Formula, Case, Functional, Remark, Mean number of Nb nearest neighbours per N atom, Mean number of N nearest neighbours per Nb atom, Mean number of Nb nearest neighbors per Nb atom
NbN (amorphous), "non-spin-polarized, neighbour cutoff = sum of covalent radii + 0.45 Å", r²SCAN, a learned potential made the glass, 5.11, 5.11, 9.96